Simulation summary

We ran r2SCAN ΔSCF on r2SCAN+rVV10 geometries on a surface Zn atom (bonded to 3 O, and to O of the adsorbate; 0.9 Å below the adsorbate-free surface's top heavy atom) beside the adsorbed product of the step O-AlMeCl* + H2O → O-AlCl(OH)* + CH4 (earlier: AlMe2Cl monomer binds at O-H and loses Me as CH4) on InGaZnO4 (amorphous, 6.9 surface OH per nm²) (coverage 0.86 per nm²) (remark: its lab check passed, but had no case like this; one small patch, and a learned potential made the glass; the surface is metastable, as it has a lower form; its calibration, in a metal, may not carry over; the product may have lower forms) and found that its zinc 2p3/2 ionisation energy referred to the adsorbate-free surface's vacuum level after calibration against a single measured line is 1026.51 eV.

When a surface Zn atom (bonded to 3 O; 0.3 Å below the surface's top heavy atom; one of 8 alike) of clean wurtzite ZnO(10-10) is calculated with HSE06 ΔSCF on r2SCAN+rVV10 geometries (remark: its calibration, in a metal, may not carry over), the zinc 2p3/2 ionisation energy referred to the vacuum level and calibrated against one measured line is 1027.04 eV.